Calculated properties

a-InGaZnO4 model prepared by cooling at 270 K/ps, O atom (bonded to 2 In and 2 Ga at 1.90 to 2.30 Å), defect-free, quenched sample 1
functional: HSE06 on r²SCAN geometries
remark: such values missed their lab check; a learned potential made the glass
¹⁷O quadrupolar coupling constant C_Q: 1.17 MHz